Computed values

MgAl2GeN4 (I-42m) / r²SCAN / ab-plane hole mass: 2.0 mₑ / hole effective mass along c: 2.0 mₑ
calcium platinum gallium oxide Ca2PtGaO6 (P21/c, No. 14) / r²SCAN / CIE L*: 46 / a*: -1 / b* value: -10 / CIE 1976 a,b chroma: 10
Mg-W-Ni compound MgWNi6 (P4/mmm, No. 123) / r²SCAN / number of 5d electrons per tungsten atom in filled states: 5.1 / normalized first moment of the occupied W 5d projected density of states about E_F: -4.21 eV / number of 3d electrons per nickel atom in filled states: 8.9 / normalized first moment of the occupied Ni 3d projected density of states about E_F: -2.37 eV
MgAuZn2 (Pmmn) / r²SCAN / E_f: -0.29 eV atom⁻¹
KCs3Po2O6 (P-3m1, No. 164) / r2SCAN+rVV10 / electron effective mass in the ab plane: 1.0 mₑ / electron effective mass m_e* along the c direction: 3.4 mₑ
molybdenum chromium carbide MoCr2C (Cmcm, No. 63) / r²SCAN / modulus of elasticity in shear: 160 GPa / Young modulus: 412 GPa / lateral contraction ratio ν: 0.29 / density: 8.41 g/cm3 / bulk modulus under hydrostatic loading: 321 GPa / Ranganathan–Ostoja-Starzewski anisotropy index: 0.25
CoPdBr4 (C2/c) / HSE06 / computed lowest direct bandgap: 2.34 eV
C15H14O2 (P-1) / r2SCAN+rVV10 shifted to the HSE06 gap / refractive index at 589 nm nearly normal to the ac plane: 1.62 / principal refractive index at 589 nm (32° from a): 1.95 / refractive index at 34° from [001] at a wavelength of 589 nm: 2.10
calcium silver arsenide CaAgAs (P4/nmm, No. 129) / r²SCAN / average Bader charge of Ca: 1.41 e / average Bader charge of Ag: -0.04 e / average Bader charge of As: -1.37 e
calcium tantalum oxide Ca3Ta2O8 (Cmce, No. 64) / r²SCAN / average QTAIM atomic volume of Ca: 11.9 Å3 / average QTAIM atomic volume of Ta: 11.8 Å3 / average QTAIM atomic volume of O: 17.3 Å3
Y-Mg-Zr-Au compound YMg2ZrAu4 (P4/mmm, No. 123) / r²SCAN / optical reflectivity R at 450 nm: 42 % / optical reflectivity R at 550 nm: 44 % / optical reflectivity R at 633 nm: 54 % / optical reflectivity R at 650 nm: 56 %
zirconium indium antimonide Zr5InSb2 (I4/mcm, No. 140) / r²SCAN / unscreened plasma frequency: 2.60 eV / RMS Fermi velocity: 3.19 ×10⁵ m/s / product of resistivity and mean free path: 25.7 ×10⁻¹⁶ Ω m² / ħω_p,min: 1.69 eV / plasma frequency along the direction where it is highest: 3.81 eV / ρ × λ (best axis): 13.1 ×10⁻¹⁶ Ω m²